## Bi3La3Se2TeY3 (space group Cm)
PET-MAD-S 1.6 (machine-learned potential) results
S-wave velocity of the polycrystalline material: 2.079 km s⁻¹
Debye temperature from elastic wave velocities: 219.3 K